Computed values

When a Hf3CoGe2(001) slab [Pnma] (10.3 Å thin film) is calculated with DFT-PBEsol, the γ_surf is 1.95 J/m^2. When a Hf2GaC(11-20) slab [R-3m] (9.8 Å thin film) is calculated with r²SCAN+SOC (remark: doubtful: it includes the strain energy of another functional's geometry), the γ_surf is 2.53 J/m^2. We ran MACE-MPA-0 (machine-learned potential) on a BaPdNiGa(11-20) slab [R3m] (8.6 Å thin film) and found that its γ_surf is 0.76 J/m^2. We ran DFT-r2SCAN on a MgNbZn2(110) slab [P4/mmm] (6.2 Å thin film) and found that its γ_surf is 1.47 J/m^2. We ran DFT-HSE06 on an Au2Al(010) slab [Cmc21] (13.3 Å thin film) (remark: doubtful: it includes the strain energy of another functional's geometry) and found that its γ_surf is 1.17 J/m^2. We ran DFT-r2SCAN on a 2H-YCuO2(11-20) slab (3.5 Å thin film) and found that its γ_surf is 0.94 J/m^2. We ran HSEsol on the (100) surface of Ba2As [I4/mmm] (4.9 Å film) (remark: doubtful: it includes the strain energy of another functional's geometry) and found that its γ_surf is 0.24 J/m^2. We ran DFT-PBEsol on a MgSc3Ru2(110) slab [P4/mmm] (4.5 Å thin film) and found that its γ_surf is 1.59 J/m^2. When a Pt2Pd7(10-10) slab [P-62m] (13.1 Å thin film) is calculated with r²SCAN+SOC (remark: doubtful: it includes the strain energy of another functional's geometry), the γ_surf is 1.61 J/m^2. When a Cs2TiClBr5(100) slab [I4mm] (14.9 Å thin film) is calculated with DFT-r2SCAN, the γ_surf is 0.11 J/m^2. We ran DFT-HSE06 on a Sc2Ni2Zn(010) slab [Immm] (5.1 Å thin film) (remark: doubtful: it includes the strain energy of another functional's geometry) and found that its γ_surf is 1.77 J/m^2. When the (100) surface of UIr2Si2 [P4/nmm] (8.1 Å film) is calculated with DFT-HSE06 (remark: not the ground state; doubtful: it includes the strain energy of another functional's geometry), the γ_surf is 2.04 J/m^2. We ran DFT-r2SCAN on a rubidium ozonide(010) slab [P21/c] (11.3 Å thin film) (remark: doubtful: it includes the strain energy of another functional's geometry) and found that its γ_surf is 0.14 J/m^2. When the (11-20) surface of IrO3 [R-3c] (9.6 Å film) is calculated with vdW-DF2 (remark: doubtful: it includes the strain energy of another functional's geometry), the γ_surf is 1.06 J/m^2. When the (010) surface of Cs2BaCd2Se4 [C2/m] (8.9 Å film) is calculated with SevenNet-0+D3(BJ) (machine-learned potential), the γ_surf is 0.47 J/m^2. When the (100) surface of AgPS [Pnma] (11.8 Å film) is calculated with DFT-HSE06, the γ_surf is 0.19 J/m^2. We ran DFT-PBEsol on a Zr3Se(100) slab [I-4] (11.0 Å thin film) and found that its γ_surf is 1.78 J/m^2. We ran DFT-r2SCAN on a La2Zn3Al6(10-10) slab [P-62m] (13.4 Å thin film) and found that its γ_surf is 1.35 J/m^2. When the (010) surface of FeCo5Al6 [Cmmm] (12.0 Å film) is calculated with r²SCAN-L (remark: doubtful: it includes the strain energy of another functional's geometry), the γ_surf is 2.40 J/m^2. When the (100) surface of Pb2SnS3 [Immm] (6.2 Å film) is calculated with DFT-PBEsol, the γ_surf is 0.58 J/m^2. When a Nb5WMn4(110) slab [P4/mmm] (6.5 Å thin film) is calculated with DFT-PBEsol, the γ_surf is 2.88 J/m^2. We ran DFT-PBEsol on the (10-10) surface of CsNiI3 [P63/mmc] (6.8 Å film) (remark: not the ground state) and found that its γ_surf is 0.09 J/m^2. We ran DFT-HSE06 on a Mg2PdAu8(001) slab [C2/m] (18.6 Å thin film) (remark: doubtful: it includes the strain energy of another functional's geometry) and found that its γ_surf is 1.07 J/m^2. When the (10-10) surface of V2ZnN [P63/mmc] (7.4 Å film) is calculated with PET-MAD-S 1.6 (machine-learned potential), the γ_surf is 2.61 J/m^2. We ran DFT-HSE06 on a FePdNi(100) slab [I4mm] (3.9 Å thin film) (remark: doubtful: it includes the strain energy of another functional's geometry) and found that its γ_surf is 1.71 J/m^2. We ran DFT-r2SCAN on the (100) surface of Pd8AgTe2 [C2/m] (13.8 Å film) and found that its γ_surf is 0.64 J/m^2. When a SrYZn2Ga2(11-20) slab [P-3m1] (8.9 Å thin film) is calculated with r²SCAN+SOC (remark: doubtful: it includes the strain energy of another functional's geometry), the γ_surf is 1.22 J/m^2. We ran DFT-r2SCAN on a chromium diarsenide(100) slab [C2/m] (15.3 Å thin film) (remark: doubtful: it includes the strain energy of another functional's geometry) and found that its γ_surf is 0.62 J/m^2. When an ordered Ta0.5Nb0.5W0.5Mo1.5(100) slab [P21/m] (13.5 Å thin film) is calculated with DFT-PBEsol, the γ_surf is 3.09 J/m^2. We ran HISS on a RbSbTe2(11-20) slab [R3m] (8.9 Å thin film) (remark: doubtful: it includes the strain energy of another functional's geometry) and found that its γ_surf is 0.14 J/m^2. We ran r²SCAN+SOC on a dihafnium selenide(0001) slab [P63/mmc] (12.2 Å thin film) (remark: doubtful: it includes the strain energy of another functional's geometry) and found that its γ_surf is 2.67 J/m^2. We ran DFT-HSE06 on a SrMgPd4Sn2(11-20) slab [R-3m] (9.0 Å thin film) (remark: doubtful: it includes the strain energy of another functional's geometry) and found that its γ_surf is 0.91 J/m^2.